| Crystal | Case | Functional | Remark | Core-level Sb 3d5/2 binding-energy shift (relative to Sb bonded to 3 O in gaseous Sb(OEt)3) [eV] | Final-state (screening) part of the Sb 3d5/2 shift (relative to Sb bonded to 3 O in gaseous Sb(OEt)3) [eV] |
|---|---|---|---|---|---|
| (101) surface of α-cristobalite SiO<sub>2</sub> with a single-silanol density of 4.9 nm⁻² | Sb atom (in C5H14OSbSeSi; bonded to O and Se, and to O of the surface) of the adsorbed product of the step O-Sb(OEt)2* + Se(SiMe3)2 → O-Sb(OEt)(Se(SiMe3))* + SiMe3(OEt) (earlier: Sb(OEt)3 binds at O-H and loses OEt as EtOH), at a coverage of 0.61/nm² | r²SCAN ΔSCF on r²SCAN+rVV10 geometries | not checked against measurements; the product may have lower forms; less sure, as electrons probably drifted into a level that the hole pulls down | -0.02 | -0.97 |